Simulation summary

crystal	space group	system	theory	remark	result
gaseous SiF2(OH)2	-	name: difluorodihydroxysilane	PBE0-D3(BJ)//ωB97X-D3(BJ)	not checked against measurements	VIE 12.69 eV; adiabatic IP 11.74 eV
clean TiN (100) facet	-	WF6 adsorbed on a full inhibitor layer of bis(dimethylamino)dimethylsilane (bound by SiMe2(NMe2)2 → SiC4H12N* + C2H6N*; 1.1 per nm²), less one molecule per cell,, 1.78 nm² surface unit cell	transition-state theory on rev-vdW-DF2//r2SCAN+rVV10	not checked against measurements; its electronic state is in doubt; with estimated vibrations	Arrhenius desorption activation energy of the intact molecule at 400 °C 3.17 eV; log10 of the first-order rate constant for molecular desorption in s⁻¹ at 250 °C -12.7; log10 of the first-order rate constant for molecular desorption in s⁻¹ at 400 °C -5.9; log10 of the first-order rate constant for molecular desorption in s⁻¹ at 550 °C -1.6
diamond cubic silicon	No. 227	Y_Si, defect charge -1, Y relaxes away from the ideal site	r2SCAN meta-GGA	-	distance of the yttrium atom from its nominal lattice position 0.84 Å
dissociative electron capture by gaseous Bi(SiH3)2 to form the Bi(SiH3)⁻ anion and neutral SiH3	-	-	B2GP-PLYP-D3(BJ)//ωB97X-D3(BJ)	not checked against measurements	0 K thermochemical limit for the reaction 0.48 eV
Ru	P63/mmc	in biaxial tension in (0001), equal strains in the plane, free along its normal	r2SCAN meta-GGA	-	small-strain biaxial modulus 696 GPa
reaction [RuCl2(CO)3]2(g) + 10 SiH3Cl(g) → Ru2Si3(s) + 7 SiCl2(g) + 6 CO(g) + 15 H2(g)	-	-	RPBE//rev-vdW-DF2	this method missed its lab check, putting depositions too far uphill	electronic energy of reaction 8.54 eV; ΔG at 200 °C with each gas at 1 bar -3.22 eV; ΔG at 300 °C with each gas at 1 bar -5.41 eV; ΔG at 400 °C with each gas at 1 bar -7.61 eV
a (111) superlattice of perovskite SrTiO3 and CaHfO3	-	1 and 1 cation planes in turn, stress-free, space group Pc	DD-PBE0 on r2SCAN+rVV10 geometries	not checked against measurements	calculated band gap 4.8 eV
In-Ga-Zn oxide (amorphous, 1:3:2 metal atomic ratio)	-	O atom (bonded to 1 In, 1 Ga and 1 Zn; 2.92 Å from the defect) at an O vacancy holding two H (charge +2; as one H on metal and a hydroxyl; the missing O was bonded to 2 In, 1 Ga and 1 Zn; nearest metals Ga at 1.7 Å, In at 2.2 Å, Zn at 2.6 Å, In at 2.7 Å and Ga at 3.7 Å)	LAK on r2SCAN geometries	such values missed their lab check; a learned potential made the glass	C_Q (e²qQ/h) of ¹⁷O 4.49 MHz
Si(001) 2×1 surface, H-terminated away from the reaction site, with one As atom in the nearest top-layer site of the same kind not bonded to the reaction site	-	reaction SiH2Cl2(g) → SiH2Cl* + Cl* (dissociative adsorption) at the two atoms of one dimer (bare Si and bare Si), no H on As, 2.36 nm² surface cell	r2SCAN+rVV10	-	d(Si–Si) at the TS (bond formed) 2.99 Å; TS distance between the Cl and Si atoms that become bonded 2.37 Å; R(Si-Cl) in the transition-state geometry, bond broken 2.18 Å; lower bound on ν‡ (imaginary mode, absolute value) 60 1/cm
wurtzite aluminum nitride	-	Ti_Al, most favourable atomic arrangement for each defect charge	r2SCAN meta-GGA	not checked against measurements	trap level Et − Ev (0/−1) 4.38 eV; pressure coefficient of the (0/-1) charge transition level with respect to the valence band edge 14 meV/GPa; ∂(E_CBM − ε(0/-1))/∂P 28 meV/GPa
the gas-phase protolysis MoCl5 + N2H4 → Mo(NH2NH)Cl4 + HCl	-	-	PBE0-D3(BJ)//ωB97X-D3(BJ)	the same calculation in ωB97M-V missed its lab check on activation energies	enthalpy barrier at 298 K with respect to the free reactants on the doublet potential energy surface -38.4 kJ/mol
amorphous SiO2 surface with an OH density of 4.1 nm⁻²	-	reaction O-H* + HfCpCl3 → O-Hf(C5H5)Cl2* + HCl (HfCpCl3 = trichloro(cyclopentadienyl)hafnium) at a full inhibitor layer of (dimethylamino)trimethylsilane (bound by SiMe3(NMe2) + H* → SiC3H9* + C2H7N; 2.8 per nm²), less one molecule per cell,, 1.45 nm² surface unit cell	optB88-vdW//r2SCAN+rVV10	not checked against measurements; one patch of a glass that a learned potential made; the slab has a lower form	transition-state level, with the zero of energy at the separated reactants -0.18 eV; activation energy Ea referenced to the adsorbed state 0.79 eV; transition-state destabilization by the inhibitor (positive if raised), inhibited minus uninhibited surface at their respective best sites 0.37 eV; final-state energy with products adsorbed, relative to reactants at infinite separation -0.39 eV; overall energy change of reaction from isolated reactants to isolated products -0.14 eV
ordered Hf0.5Zr0.5O2	No. 2	Br_O, ordered alloy, 2i site coordinated by 1 Hf, 2 Zr and 1 O (mean distance 2.20 Å), elemental reservoirs	rev-vdW-DF2 with HSE06 band edges	not converged with the cell's size; not checked against measurements	midgap formation energy 5.46 eV; preferred defect charge q with the electron chemical potential at mid-gap 1 e
LaAl	Cmcm	r2SCAN structure, axes c < b < a	HSE06 hybrid DFT	-	ρλ along the a axis at constant λ 60.0 ×10⁻¹⁶ Ω m²; b-axis ρ₀λ figure of merit in the constant-mean-free-path approximation 41.0 ×10⁻¹⁶ Ω m²; ρ₀λ product along c (constant mean free path approximation) 30.3 ×10⁻¹⁶ Ω m²; ρ×λ figure of merit (constant mean free path, from the isotropic average of the conductivity tensor) 40.5 ×10⁻¹⁶ Ω m²
HfO2 (polar orthorhombic, Pca2_1) with Ca on 3.12% of cation sites and O-site vacancies of which 1.56% of O sites are compensating and 1.56% uncompensated	-	no applied stress, one quasirandom Hf31CaO62 supercell, single-domain homogeneous reversal, Pbcm-mediated, O crossing from one side of the cation planes to the other	HSE06 on r2SCAN+rVV10 geometries	not checked against measurements	ferroelectric switching barrier 194.2 meV per formula unit
model native oxide of W: a-WO3, 4.1 OH nm⁻²	-	acetic acid adsorbed, 1.46 nm² surface unit cell	transition-state theory on r2SCAN+rVV10	not checked against measurements; one patch of a glass that a learned potential made	Arrhenius desorption activation energy of the intact molecule at 250 °C 1.04 eV; log10 of the pre-exponential factor for molecular desorption in s⁻¹ at 250 °C 17.7; log10 of the first-order rate constant for molecular desorption in s⁻¹ at 150 °C 5.2; log10 of the first-order rate constant for molecular desorption in s⁻¹ at 250 °C 7.6; log10 of the first-order rate constant for molecular desorption in s⁻¹ at 350 °C 9.2; log10 of the first-order rate constant for molecular desorption in s⁻¹ at 450 °C 10.4
bare W(110)	-	reaction MoCl5 → MoCl4* + Cl* at a full inhibitor layer of trimethylamine (bound by NMe3 → C3H8N* + ½ H2; 3.4 per nm²), less one molecule per cell,, 1.48 nm² cell, gas at 10 Pa	transition-state theory on rev-vdW-DF2//r2SCAN+rVV10	not checked against measurements; an unconfirmed saddle; with estimated vibrations	decadic logarithm of the reaction probability per incident molecule at 400 °C 0.0
gas-phase dissociation Si(OH)(OtBu) → Si(OtBu) + OH	-	-	CCSD(T)//ωB97X-D3(BJ)	not checked against measurements	D_0 5.33 eV
α-alumina	-	Ru_i, total spin moment of 2 μB in the +4 charge state and 1 μB in the +3 charge state	r2SCAN meta-GGA	the same atoms are lower as another defect; it has rearranged away from the named sites; an unsure charge correction; such values missed their lab check	PL FWHM (0 K, electron capture, initial charge +4) 0.69 eV
electron-impact cracking of SiH2(OH) gas to SiH(OH)⁺ + H + 2e⁻	-	-	PBE0-D3(BJ)//ωB97X-D3(BJ)	not checked against measurements	0 K thermochemical limit for the reaction 11.03 eV
aluminum (111) surface, bare before adsorption, with 3.6 × 10¹⁴ Br atoms/cm² adsorbed	-	removal of one surface atom as AlBr3(g), surface unit cell of 0.83 nm²	RPBE//r2SCAN+rVV10	not checked against measurements; an upper bound	energy cost of removal at the easiest site found, with any ligands abstracted from the surface 0.50 eV
gas-phase reaction Si3H8 → Si2H6 + SiH2	-	-	r2SCAN-D4//ωB97M-V	the same calculation in ωB97M-V missed its lab check on main-group barriers; the saddle lies below the separated products	ΔH‡(298 K), single step 165.0 kJ/mol
H-terminated Ge(001)-(2×1) except at the reaction site	-	reaction AsH3(g) → AsH2* + H* (dissociative adsorption) at the two atoms of one dimer (bare Ge and bare Ge), surface cell area 2.56 nm²	r2SCAN+rVV10	-	product-state bond length of the newly formed As–Ge bond 2.44 Å; product-state bond length of the newly formed H–Ge bond 1.54 Å
bare cobalt(0001)	-	reaction HfCp(NMe2)3 → C11H22HfN3* + H* (by C-H scission; HfCp(NMe2)3 = (cyclopentadienyl)tris(dimethylamido)hafnium), 0.84 nm² surface unit cell	optB88-vdW//r2SCAN+rVV10	r2SCAN+rVV10 missed its lab check on barriers; crowded by its periodic images	activation energy Ea referenced to the adsorbed state 0.70 eV; transition-state level, with the zero of energy at the separated reactants -0.94 eV